Simulation summary

Within DFT (PBEsol), an ultrathin sheet of Sn2SSe is found to have a lowest Γ-point phonon frequency excluding acoustic modes (imaginary reported as negative) of 46.43 cm-1.

Within PET-OMat-S+D3(BJ) (machine-learned potential), C14H4Te12 [P21] is found to have a lowest Γ-point phonon frequency excluding acoustic modes (imaginary reported as negative) of 17.43 cm-1.

Zr6VCrMn8 [I4/mmm] was studied in PET-OMat-S (machine-learned potential), where its lowest Γ-point phonon frequency excluding acoustic modes (imaginary reported as negative) equals 57.34 cm-1.

Within PET-OMat-S (machine-learned potential), Mn4PdAl5 [P4/mmm] is found to have a lowest Γ-point phonon frequency excluding acoustic modes (imaginary reported as negative) of 72.01 cm-1.

Within HISS, HfWTi2Si4 [Pmm2] is found to have a lowest Γ-point phonon frequency excluding acoustic modes (imaginary reported as negative) of 59.82 cm-1.

SrEu4Mg [P4/mmm] was studied in MACE-MPA-0 (machine-learned potential), where its lowest Γ-point phonon frequency excluding acoustic modes (imaginary reported as negative) equals 35.69 cm-1.

Nb4AlSn [I422] was studied in DFT (PBEsol), where its lowest Γ-point phonon frequency excluding acoustic modes (imaginary reported as negative) equals 82.59 cm-1.

Within SevenNet-0 (machine-learned potential), LaLuRu2O6 [R3] (remark: doubtful: it relaxed to a cell whose proportions differ from the given one's by over 8%) is found to have a lowest Γ-point phonon frequency excluding acoustic modes (imaginary reported as negative) of 96.50 cm-1.

HgCd5S4Te2 [P3m1] was studied in MACE-MPA-0 (machine-learned potential), where its lowest Γ-point phonon frequency excluding acoustic modes (imaginary reported as negative) equals 18.06 cm-1.

Within DFT (PBEsol), AlAgMo2O8 [P-3m1] is found to have a lowest Γ-point phonon frequency excluding acoustic modes (imaginary reported as negative) of -64.37 cm-1, a direction-averaged optical dielectric constant of 3.828, a long-wavelength index of refraction (isotropic average) of 1.957 and a ne − no of -0.141.

ZrIrAl [P-62m] was studied in PET-MAD-S 1.6 (machine-learned potential), where its lowest Γ-point phonon frequency excluding acoustic modes (imaginary reported as negative) equals 117.0 cm-1.

Pd2NiIn4 [R-3m] was studied in SevenNet-l3i5 (machine-learned potential), where its lowest Γ-point phonon frequency excluding acoustic modes (imaginary reported as negative) equals 58.12 cm-1.

zinc tin trioxide (ZnSnO3) [Amm2] was studied in DFT-LDA, where its lowest Γ-point phonon frequency excluding acoustic modes (imaginary reported as negative) equals -75.94 cm-1.

Within hybrid DFT (HSE06), InGe2 [I4/mmm] (remark: doubtful: it relaxed to a cell whose proportions differ from the given one's by over 8%) is found to have a lowest Γ-point phonon frequency excluding acoustic modes (imaginary reported as negative) of 48.16 cm-1.

Within SevenNet-l3i5 (machine-learned potential), Ba2PtCuAl4 [Amm2] is found to have a lowest Γ-point phonon frequency excluding acoustic modes (imaginary reported as negative) of 47.81 cm-1.

Within SevenNet-0 (machine-learned potential), SrAl2ZrO6 [P4/mmm] is found to have a lowest Γ-point phonon frequency excluding acoustic modes (imaginary reported as negative) of -232.8 cm-1.

Mn4FePt3 [Pmmm] was studied in SevenNet-l3i5 (machine-learned potential) (remark: doubtful: it relaxed to a cell whose proportions differ from the given one's by over 8%), where its lowest Γ-point phonon frequency excluding acoustic modes (imaginary reported as negative) equals -56.56 cm-1.

lanthanum copper oxyselenide (LaCuOSe) [P4/nmm] was studied in DFT (r2SCAN), where its lowest Γ-point phonon frequency excluding acoustic modes (imaginary reported as negative) equals 41.85 cm-1, its direction-averaged optical dielectric constant equals 7.141 and its long-wavelength index of refraction (isotropic average) equals 2.672.

Within MACE-MPA-0 (machine-learned potential), Pd5AuIn4 [Immm] is found to have a lowest Γ-point phonon frequency excluding acoustic modes (imaginary reported as negative) of 24.31 cm-1.

elemental chlorine (Cl) [Cmce] (at 1.5 GPa) was studied in rev-vdW-DF2, where its lowest Γ-point phonon frequency excluding acoustic modes (imaginary reported as negative) equals 48.41 cm-1.

C3H5Br5NNb [Pna2_1] was studied in rVV10, where its lowest Γ-point phonon frequency excluding acoustic modes (imaginary reported as negative) equals 14.73 cm-1.

Within DFT (PBEsol), FeCo2Ga [P4/mmm] is found to have a lowest Γ-point phonon frequency excluding acoustic modes (imaginary reported as negative) of 128.2 cm-1.

Within PET-OMAD-S (machine-learned potential), CaPb2S3 [I4/mmm] is found to have a lowest Γ-point phonon frequency excluding acoustic modes (imaginary reported as negative) of 35.53 cm-1.

Within PET-MAD-S 1.6 (machine-learned potential), Na2TlInCl4 [Imma] is found to have a lowest Γ-point phonon frequency excluding acoustic modes (imaginary reported as negative) of 30.82 cm-1.

kotulskite (PdTe) [P63/mmc] was studied in SevenNet-0 (machine-learned potential), where its lowest Γ-point phonon frequency excluding acoustic modes (imaginary reported as negative) equals 49.37 cm-1.

NaSc2SbO6 [R3] was studied in DFT (PBEsol), where its lowest Γ-point phonon frequency excluding acoustic modes (imaginary reported as negative) equals 147.7 cm-1, its direction-averaged optical dielectric constant equals 4.155, its long-wavelength index of refraction (isotropic average) equals 2.038 and its ne − no equals -0.056.

Within EAM (force field), Ag3Cu7 [C2/m] is found to have a lowest Γ-point phonon frequency excluding acoustic modes (imaginary reported as negative) of 47.50 cm-1.

Within PET-OMat-S (machine-learned potential), Gd2Ni8GaGe [Immm] is found to have a lowest Γ-point phonon frequency excluding acoustic modes (imaginary reported as negative) of 60.94 cm-1.

Within PET-OMat-S (machine-learned potential), Si5Se7 [C2/m] (remark: doubtful: it relaxed to a cell whose proportions differ from the given one's by over 8%) is found to have a lowest Γ-point phonon frequency excluding acoustic modes (imaginary reported as negative) of 28.80 cm-1.

Within DFT-LDA, MnFe2Cd [P4/mmm] (remark: doubtful) is found to have a lowest Γ-point phonon frequency excluding acoustic modes (imaginary reported as negative) of 139.3 cm-1.

ScSbY2O6 [R3] was studied in MACE-MPA-0 (machine-learned potential), where its lowest Γ-point phonon frequency excluding acoustic modes (imaginary reported as negative) equals 49.09 cm-1.

Within MACE-MPA-0 (machine-learned potential), Co4RhAl5 [P4/mmm] is found to have a lowest Γ-point phonon frequency excluding acoustic modes (imaginary reported as negative) of 91.29 cm-1.